First-principles data

At the rev-vdW-DF2 level, CuGaO₂ [Cmc2₁] (+0.75% isotropic strain within the (001) plane) shows an electronic density of states near the Fermi level (within about 0.2 eV) of 0.373 states/eV per atom, an elastic strain energy of 0.409 meV per atom and an average in-plane stress (σxx + σyy)/2 (tensile > 0) of 0.916 GPa.
At the PBEsol level, Zr2NbV2Re [C2/m] (-3% biaxial strain in the (010) plane) shows an electronic density of states near the Fermi level (within about 0.2 eV) of 1.091 states/eV per atom, an elastic strain energy of 26.95 meV per atom and an average in-plane stress (σxx + σyy)/2 (tensile > 0) of -8.699 GPa.
According to rSCAN, SrNbO₂Te [P4/mmm] has an electronic density of states near the Fermi level (within about 0.2 eV) of 0.389 states/eV per atom.
According to PBEsol, AgCuSn8 [C222] has an electronic density of states near the Fermi level (within about 0.2 eV) of 0.421 states/eV per atom.